DFT results

CoMoSi4 in Cmmm, #65 / DFT (PBEsol) / bulk modulus: 190 GPa